crystal	system	theory	spin-up minus spin-down electron count in the atom's Voronoi cell [electrons]
bixbyite yttria	pair made of Ca on the Y site and N on the O site (Ca_{Y}–N_{O}), charge +1, spin 1/2, on the Y site with 6 O at a mean 2.28 Å, about C1 symmetry, nucleus: Y with 6 O at 2.18 to 2.52 Å, 3.36 Å from the atom with the most spin	DD-PBE0 on HSE06 geometries	0.004
rutile tin dioxide	pair made of In on the Sn site and In on the Sn site (In_{Sn}–In_{Sn}), charge -1, spin 1/2, about Cs symmetry, nucleus: Sn with 6 O at 2.03 to 2.07 Å, 4.68 Å from the atom with the most spin	DD-PBE0 on HSE06 geometries	-0.001